[SCAN+rVV10] Au2Pb2BiSb (space group P-4m2): alloy formation enthalpy from the F-43m parent compounds AuPbSb and AuPbBi = -2.643 meV/atom